First-principles data

[r²SCAN] amorphous InGaZnO4, O atom (bonded to 2 In, 1 Ga and 1 Zn; 3.16 Å from the defect) (the lower in coupling of 2 such) at an O vacancy holding one H (charge -1; as H on metal; the missing O was bonded to 1 Ga and 3 Zn; nearest metals Zn at 1.8 Å, Zn at 1.9 Å, Zn at 2.0 Å, Ga at 3.0 Å and In at 3.3 Å) (remark: such values missed their lab check; a learned potential made the glass; it may ionize in a larger cell; metals trap two of the electrons, and in HSE06 such forms are almost never as stable as charge +1): ¹⁷O C_Q = -2.89 MHz, electric field gradient asymmetry parameter = 0.30